Simulation summary

With HSE06, we obtain for the monoclinic WLa3O7 (001) surface in P2_1/m (terminated by a half layer of O, with O beneath, from the bulk band edges) an electron affinity of 2.27 eV. Calculations on the ullmannite-type IrSbSe (110) surface (Se-terminated, with Ir2SbSe beneath, from the bulk band edges) with r2SCAN yield an electron affinity of 3.85 eV.